First-principles data

* Bi (space group P4/nmm), at 1.5 GPa: PBEsol near-Fermi-level density of states (DOS, window half-width ≈ 0.2 eV) 0.545 states/eV per atom
* cubic AlFe$_2$W (space group No. 225): AM05 (remark: not the ground state) near-Fermi-level density of states (DOS, window half-width ≈ 0.2 eV) 0.846 states/eV per atom, mean Fermi velocity ⟨v$_F$⟩ 1.839 10⁵ m/s, spin polarisation near the Fermi level 84.98 %, largest local spin magnetic moment μ$_{spin}$ 0.511 μB
* monoclinic copper(II) bromide (space group No. 12), -1.6% biaxial strain in the (001) plane: LDA near-Fermi-level density of states (DOS, window half-width ≈ 0.2 eV) 0.656 states/eV per atom, mean Fermi velocity ⟨v$_F$⟩ 3.548 10⁵ m/s
* CoAl3 (space group Pm-3m), +3% uniaxial strain along [111]: PBE near-Fermi-level density of states (DOS, window half-width ≈ 0.2 eV) 0.384 states/eV per atom, total energy per atom referenced to zero strain 5.740 meV/atom, σ$_{uniaxial}$ (tensile > 0) 4.171 GPa
* cubic AlBe (space group No. 221): LDA near-Fermi-level density of states (DOS, window half-width ≈ 0.2 eV) 0.327 states/eV per atom, mean Fermi velocity ⟨v$_F$⟩ 13.62 10⁵ m/s, ΔE relative to P$\bar{6}$m2 -47.52 meV/atom
* ScAg2 (space group I4/mmm), +1.5% uniaxial strain along [110], other dimensions held: PBE near-Fermi-level density of states (DOS, window half-width ≈ 0.2 eV) 0.434 states/eV per atom, total energy per atom referenced to zero strain 2.327 meV/atom, σ$_{uniaxial}$ (tensile > 0) 2.458 GPa
* monoclinic Bi$_2$Cs$_3$ (space group No. 15), -1% uniaxial strain along [100]: PBEsol near-Fermi-level density of states (DOS, window half-width ≈ 0.2 eV) 1.165 states/eV per atom, total energy per atom referenced to zero strain 0.194 meV/atom, σ$_{uniaxial}$ (tensile > 0) -0.105 GPa
* tetragonal Hf$_2$PtZn (space group No. 99): PBE near-Fermi-level density of states (DOS, window half-width ≈ 0.2 eV) 0.593 states/eV per atom, mean Fermi velocity ⟨v$_F$⟩ 3.942 10⁵ m/s